Simulation summary

Q: What does r2SCAN give for TaIr5Al4 (P4/mmm)?
A: The mean Bader charge (Ta) is 1.38 e, the mean Bader charge (Ir) is -2.11 e and the mean Bader charge (Al) is 2.29 e.

Task: estimate the r2SCAN result for Ga3Cu12Ge (P4/mmm).
Answer: mean Bader charge (Cu) -0.05 e, mean Bader charge (Ga) 0.24 e and mean Bader charge (Ge) -0.12 e

Q: What does r²SCAN+U+rVV10 give for VInK2Cl6 (P-1)?
A: The mean Bader charge (K) is 0.88 e, the mean Bader charge (In) is 0.85 e, the mean Bader charge (V) is 1.76 e and the mean Bader charge (Cl) is -0.73 e.

Q: What does r2SCAN give for GaPt2SrGe (P4/nmm)?
A: The mean Bader charge (Sr) is 1.43 e, the mean Bader charge (Pt) is -1.12 e, the mean Bader charge (Ga) is 0.48 e and the mean Bader charge (Ge) is 0.33 e.

Task: estimate the r2SCAN result for Zn3Rh2Ba2 (C2/m).
Answer: mean Bader charge (Ba) 1.10 e, mean Bader charge (Rh) -1.01 e and mean Bader charge (Zn) -0.06 e

Task: estimate the r²SCAN+rVV10 result for ZnLiCsCl4 (P21/m).
Answer: mean Bader charge (Cs) 0.88 e, mean Bader charge (Li) 0.91 e, mean Bader charge (Zn) 1.15 e and mean Bader charge (Cl) -0.74 e

Task: estimate the r2SCAN result for InPd2Sr2 (C2/c).
Answer: mean Bader charge (Sr) 1.32 e, mean Bader charge (Pd) -1.13 e and mean Bader charge (In) -0.37 e

Q: What does r2SCAN give for Nb14WPd (Cmmm)?
A: The mean Bader charge (Nb) is 0.16 e, the mean Bader charge (W) is -0.89 e and the mean Bader charge (Pd) is -1.30 e.

Q: What does r2SCAN give for Rh2Sc6O (P21/c)?
A: The mean Bader charge (Sc) is 1.34 e, the mean Bader charge (Rh) is -3.24 e and the mean Bader charge (O) is -1.55 e.

Task: estimate the r²SCAN+rVV10 result for PtI3Br (Cc).
Answer: mean Bader charge (Pt) 0.18 e, mean Bader charge (I) 0.05 e and mean Bader charge (Br) -0.33 e

Task: estimate the r2SCAN result for IrSc2Y (Pnma).
Answer: mean Bader charge (Y) 1.21 e, mean Bader charge (Sc) 1.07 e and mean Bader charge (Ir) -3.36 e

Task: estimate the r²SCAN+U result for Co2Sr3O4Cl2 (I4/mmm).
Answer: mean Bader charge (Sr) 1.59 e, mean Bader charge (Co) 1.22 e, mean Bader charge (O) -1.39 e and mean Bader charge (Cl) -0.82 e

Task: estimate the r2SCAN result for AlRu5Zr2B2 (P4/mbm).
Answer: mean Bader charge (Zr) 1.70 e, mean Bader charge (Ru) -0.90 e, mean Bader charge (Al) 1.79 e and mean Bader charge (B) -0.35 e

Q: What does r²SCAN+rVV10 give for AuAg2TlBr6 (P1)?
A: The mean Bader charge (Tl) is 0.70 e, the mean Bader charge (Ag) is 0.51 e, the mean Bader charge (Au) is 0.54 e and the mean Bader charge (Br) is -0.38 e.

Q: What does r²SCAN+rVV10 give for BeY6Br10 (P-1)?
A: The mean Bader charge (Y) is 1.69 e, the mean Bader charge (Be) is -2.33 e and the mean Bader charge (Br) is -0.78 e.

Q: What does r²SCAN+rVV10 give for ordered CsCeSe0.5S1.5 (P3m1)?
A: The mean Bader charge (Cs) is 0.78 e, the mean Bader charge (Ce) is 1.87 e, the mean Bader charge (Se) is -1.28 e and the mean Bader charge (S) is -1.34 e.

Q: What does r2SCAN give for InFe2La (Pmma)?
A: The mean Bader charge (La) is 1.29 e, the mean Bader charge (Fe) is -0.29 e and the mean Bader charge (In) is -0.72 e.

Task: estimate the r2SCAN result for Al7Rh5Sc6 (P63/mcm).
Answer: mean Bader charge (Sc) 1.52 e, mean Bader charge (Rh) -3.29 e and mean Bader charge (Al) 1.04 e

Task: estimate the r2SCAN result for Sr6In2Ga (Fmmm).
Answer: mean Bader charge (Sr) 1.07 e, mean Bader charge (In) -2.12 e and mean Bader charge (Ga) -2.19 e

Task: estimate the r²SCAN+rVV10 result for Tl2SiSe3 (P-1).
Answer: mean Bader charge (Tl) 0.57 e, mean Bader charge (Si) 2.21 e and mean Bader charge (Se) -1.12 e

Task: estimate the r2SCAN result for Mg2ZrIn3 (Cmmm).
Answer: mean Bader charge (Mg) 1.48 e, mean Bader charge (Zr) 0.77 e and mean Bader charge (In) -1.24 e

Task: estimate the r²SCAN+U+rVV10 result for Fe2Cs6O5 (C2/m).
Answer: mean Bader charge (Cs) 0.77 e, mean Bader charge (Fe) 1.14 e and mean Bader charge (O) -1.38 e

Q: What does r²SCAN+rVV10 give for HfPu2K3Se6 (C2/m)?
A: The mean Bader charge (K) is 0.79 e, the mean Bader charge (Pu) is 1.62 e, the mean Bader charge (Hf) is 2.08 e and the mean Bader charge (Se) is -1.28 e.

Q: What does r2SCAN give for AgCs3Te2O8 (P-3m1)?
A: The mean Bader charge (Cs) is 0.88 e, the mean Bader charge (Ag) is 0.82 e, the mean Bader charge (Te) is 3.06 e and the mean Bader charge (O) is -1.20 e.